Simulation summary

compound  symmetry  theory  relative energy of the α-NaFeO2-type phase [meV atom⁻¹]
CdSiP2  I-42d  DFT-r2SCAN  321